Simulation summary

At the MACE-MPA-0 (machine-learned potential) level, ordered Al<sub>1.5</sub>In<sub>0.5</sub>Ge<sub>2</sub>O<sub>7</sub> (No. 166) shows a Voigt–Reuss–Hill shear modulus of 59.38 GPa, a Young's modulus (Voigt–Reuss–Hill average) of 161.8 GPa, a Γ-point frequency of the computational cell's topmost phonon branch of 890.1 1/cm, an isotropic Poisson ratio (VRH) of 0.362, a polycrystalline longitudinal sound velocity of 7.094 km/s and a polycrystalline transverse sound velocity of 3.299 km/s.

At the rVV10 level, a neutral Se vacancy (Vac<sub>Se</sub>) (site 2 of 2) in VMo<sub>3</sub>S<sub>6</sub>Se<sub>2</sub> (No. 8) (24-atom cell) shows an electronic DOS in a window of about ±0.4 eV centered on the Fermi energy of 0.406 states/eV per atom.

According to r2SCAN meta-GGA, Hg replacing In (Hg<sub>In</sub>) (site 6 of 7) in ordered In<sub>0.875</sub>Ga<sub>0.125</sub>As<sub>0.75</sub>Sb<sub>0.25</sub> (No. 6) (1 in 14) has a unit-cell parameter a of 10.71 Å, a b-axis length of 4.308 Å, a lattice parameter c of 10.72 Å, a mean distance between the dopant and its 4 nearest neighbours of 2.661 Å and a volume change per atom of -0.418 %.

At the r2SCAN meta-GGA level, Ag replacing Au (Ag<sub>Au</sub>) in Cu<sub>2</sub>Au (No. 139) (6.25% Ag) shows a mean distance between the dopant and its 14 nearest neighbours of 2.790 Å and a volume change per atom of -0.122 %.

At the HSE06+D3(BJ) level, Bi replacing Te (Bi<sub>Te</sub>) in SnTeS<sub>4</sub> (No. 31) (1 in 4) (remark: doubtful) shows a calculated width of the largest electronic gap close to E<sub>F</sub> of 0.794 eV and a M<sub>tot</sub> per cell of 1 μ_B.

At the OFR2 level, Br replacing Se (Br<sub>Se</sub>) in AlHf<sub>4</sub>C<sub>2</sub>Se (No. 187) (1 in 4) (remark: doubtful: it includes the strain energy of another functional's geometry) shows a substitutional energy of 1.3 eV.

At the r2SCAN meta-GGA level, Pt replacing Si (Pt<sub>Si</sub>) in alpha-FeSi<sub>2</sub> (6.25% Pt) shows an electronic DOS in a window of about ±0.4 eV centered on the Fermi energy of 0.297 states/eV per atom.

At the DFT (PBEsol) level, VMgN<sub>2</sub> (No. 166) shows an incompressibility of 228 GPa.